Calculated properties

When the (100) surface of IrNiGaBi (Pmn21) (7.8 Å film) is calculated with LDA, the work function is 4.6 eV. We ran LDA on a (0001) surface slab of Mo3Sn (approx. thickness 9 Å, Si instead of the outermost Sn) and found that its work function is 5.0 eV.